Simulation summary

PBEsol gives Al4Pd5Mg (P4/mmm) a computed energy gap of 0.00 eV. PBEsol+DMFT predicts that Ru3MnLa2As4 (P-4m2) has a computed energy gap of 0.00 eV. HSE06 predicts that Al4GaN5 (I-4m2) has a computed energy gap of 4.46 eV. HSE06 gives Co3WSi5 (I-4m2) a computed energy gap of 0.00 eV. PBEsol predicts that InCr2VB4 (Pmmm) has a computed energy gap of 0.00 eV. HSE06+D3(BJ) gives TiHfSe4 (Cm) (remark: doubtful: the cells may differ in a second way, such as a distortion that only some of them made, so their differences needn't come from the stated change) a computed energy gap of 0.53 eV. HSE06@PBE gives ZnSnSe2 (I-42d) a computed energy gap of 1.12 eV. HSE06@PBE gives LiBGeO4 (I-4) a computed energy gap of 6.68 eV. PBEsol+DMFT predicts that Nb2NiS4Se2 (C2/m) (shear strain of +2.4% between the [001] and [010] directions) has a computed energy gap of 0.00 eV. r²SCAN+rVV10 predicts that Co2PtGe4 (R-3m) has a computed energy gap of 0.00 eV. HSE06 predicts that ZnInAgGeTe4 (I-4) has a computed energy gap of 1.04 eV. rSCAN predicts that In4PAs2Sb (I-4) (remark: doubtful: the gap is so narrow that the bands may be crossed or inverted) has a computed energy gap of 0.13 eV. PBEsol gives AlBPSb (Pm) a computed energy gap of 0.00 eV. r²SCAN gives HfTiVN4 (Cmc21) a computed energy gap of 0.00 eV. PBEsol+DMFT predicts that Ga3InTi2Dy (Fmm2) (shear strain of +5.4% between the [001] and [010] directions) (remark: 4f levels left out) has a computed energy gap of 0.00 eV. r²SCAN0 predicts that Mo2W2S2Te5Se (Cm) (biaxially strained by +3% in the (001) plane) has a computed energy gap of 1.63 eV. PBEsol+DMFT gives WIr2Co (P4/mmm) a computed energy gap of 0.00 eV. HSE06+D3 predicts that BiNS2Cl6 (Immm) has a computed energy gap of 1.71 eV. PBE0 predicts that Mn3CaSiGe3O12 (R-3) (remark: not the ground state) has a computed energy gap of 3.53 eV. HSE06 gives TaCs2OI5 (I4mm) a computed energy gap of 2.02 eV. HSE06 gives TaBAsO (P4/nmm) a computed energy gap of 0.00 eV. HSE06@PBE predicts that Zn2MgS3 (C2221) has a computed energy gap of 3.71 eV. HSE06 predicts that BiSc3N (Pm-3m) has a computed energy gap of 0.00 eV. r²SCAN+D3(BJ) predicts that C6H3Cl2NO2 (P21/m) (at 6 gigapascals) has a computed energy gap of 1.88 eV.